Computed values

[r²SCAN] Sr2Cu3O4I2 [I4/mmm]: site moments (O) = 0.08 μB
[r²SCAN+rVV10] cubic Cs2RbRuCl6 [Fm-3m]: site moments (Ru) = 0.74 μB
[r²SCAN+U] rhombohedral Rb2Mg3NpF12 [R-3m]: site moments (Np) = 2.64 μB
[r²SCAN+U+rVV10] TlHgVCl4 [P21/m]: site moments (V) = 1.66 μB
[r²SCAN] rhombohedral V2MoCo9 [R3m]: site moments (Mo) = -0.41 μB
[r²SCAN+U] Fr2CeCuCl6 [Fm-3m]: site moments (Ce) = 1.00 μB
[r²SCAN+rVV10] K3U3VSe8 [R-3m]: site moments (U) = 2.29 μB, site moments (V) = 2.43 μB
[r²SCAN] monoclinic K2PuF7 [C2/c]: site moments (Pu) = 2.72 μB
[r²SCAN] orthorhombic VFe14Co [Cmmm]: site moments (V) = -1.89 μB, site moments (Co) = 1.87 μB
[r²SCAN] orthorhombic YZnAl [Pnma]: site moments (Y) = 0.11 μB
[r²SCAN] cubic CrIrBe4 [F-43m]: site moments (Cr) = 2.75 μB, site moments (Ir) = 0.18 μB
[r²SCAN] orthorhombic Co3IrPt4 [Pmma]: site moments (Ir) = 0.56 μB
[r²SCAN] V2Ni8B [Immm]: site moments (V) = 0.17 μB
[r²SCAN] rhombohedral CaSc(BO3)2 [R-3]: site moments (O) = 0.11 μB
[r²SCAN] orthorhombic CrCoNi6 [Amm2]: site moments (Cr) = -2.57 μB, site moments (Co) = 1.86 μB
[r²SCAN+rVV10] orthorhombic TlUSeS2 [Pmmn]: site moments (U) = 1.27 μB, site moments (Se) = -0.11 μB, site moments (S) = -0.10 μB